Simulation summary

[HSE06] GeBiSbTe4 (space group R3m), two-dimensional (2D) nanosheet, 1-layer slab (remark: doubtful): VBM depth below vacuum = 4.8 eV
[PBEsol] Sn2S3Se (space group Imm2), Sb substituting for Sn (next to 4 S and 2 Se), 1 in 8: a = 7.356 angstrom, unit-cell parameter b = 7.472 angstrom, c-axis length = 10.47 angstrom, ⟨dNN⟩ (dopant site, 6-fold coordination) = 2.671 angstrom, volume change per atom = -0.019 %
[PBEsol] Fe2CoNi(110) surface (space group P4/mmm), film 6.1 angstroms in thickness (remark: doubtful: the cell's symmetry or starting geometry may have kept it from a lower structure): work function Φ = 5.0 eV
[LAK] MnFePdPt5 (space group Amm2): net magnetization = 1.3 μB/atom
[PBEsol+D3] wurtzite aluminum phosphide (space group P6_3mc): theoretical bandgap = 1.9 eV [experimental value: AlP (F-43m): band gap 2.5 eV (300 K)]
[LDA] HfNbS4 (space group P2/m), two-dimensional (2D) nanosheet, layer count 2 (remark: doubtful): DOS near EF (about ±0.2 eV) = 0.408 states/eV per atom
[PBEsol] LiCu2VS4 (space group P-42m): density = 3.095 g/cm^3, nearest-neighbor distance averaged over all atoms = 2.245 angstrom, a = 5.321 angstrom, c-axis length = 5.936 angstrom, avg. distance from Cu to its 4 NNs = 2.275 angstrom, avg. distance from Li to its 4 NNs = 2.456 angstrom
[LDA] Pb2SSe (space group R3m), (11-20) surface, 6.3 Å film: nearest-neighbor distance averaged over all atoms = 2.676 angstrom, geometric slab thickness excluding atomic radii = 4.169 angstrom, smallest interatomic separation = 2.519 angstrom
[r²SCAN] Sc2TiSiO7(010) surface (space group Cm), film 4.3 angstroms in thickness: VBM depth below vacuum = 5.5 eV
[PBEsol] Fe2GeSi (space group P2_1): net magnetization = 0.5 μB/atom [experimental value: FeSi0.5Ge0.5 (alloy, P213): saturation moment per atom 0.1 μB (polycrystal, spontaneous moment)]
[PBE] InGaAlAs3 (space group P3m1): formation energy from the elements = -0.3 eV atom⁻¹
[r²SCAN] magnesium metavanadate (space group C2/m), neutral Va_O (3-fold site), 27-atom supercell, elemental reference states: energy of formation = 4.5 eV
[PBE] tantalum pentoxide(010) surface (space group Cmmm), film 13.1 angstroms in thickness: electron affinity = 4.7 eV [experimental value: Ta2O5 (phase not stated): electron affinity 3.3 eV]
[r2SCAN+D3(BJ)] In3GaSe4 (space group Pm): formation energy from the elements = -0.7 eV atom⁻¹
[r²SCAN] eitelite Na2MgC2O6, N_O, substitution level 1/24: a = 4.941 angstrom, c-axis length = 16.30 angstrom, average distance from the dopant site to its nearest neighbor = 1.307 angstrom, volume change per atom = 0.752 %
[MACE-MPA-0+D3(BJ) (machine-learned potential)] half-Heusler TiNiSi: modulus of rigidity (Hill average) = 75.45 GPa, Hill-averaged Young's modulus = 195.6 GPa, second-order elastic constant C11 = 243.0 GPa, second-order elastic constant C12 = 118.3 GPa, second-order elastic constant C44 = 85.72 GPa
[PBE] Al4P3As (space group R3m): formation energy from the elements = -0.6 eV atom⁻¹
[PBEsol] In2SbAs (space group Cm): formation energy from the elements = -0.1 eV atom⁻¹
[PET-MAD-S 1.6 (machine-learned potential)] CuAl2SiN4 (space group P-6m2): formation energy from the elements = -0.7 eV atom⁻¹
[PET-MAD-S 1.6 (machine-learned potential)] Al2AsSb (space group P3m1): mean atomic volume = 26 Å³/atom
[r2SCAN+D3(BJ)] W4S3Se3Te2 (space group P3m1), Sb_Te (site 1 of 2), substitution level 1/6 (remark: doubtful: the moment doesn't fit the electron count, so bands are partly filled on this k-mesh): total spin magnetic moment of the cell = 0.500 μB, maximum local spin moment = 0.081 μB
[PBEsol] CdHfO3 (space group R3c), (11-20) surface, 5.5 Å film: electron affinity = 3.9 eV
[PBE] CdGeN2 (space group P3m1), Al substituting for Ge, under +1% of biaxial strain in the (0001) plane (on the ordered crystal's own axes), 11.1% Al: a = 3.360 angstrom, c-axis length = 5.802 angstrom, average distance from the dopant site to its nearest neighbor = 1.807 angstrom, volume change per atom = -0.231 %
[PBEsol] Y7TiN8 (space group Cm), dopants on mutually distant sites: theoretical gap between the highest occupied and lowest unoccupied levels = 0.000 eV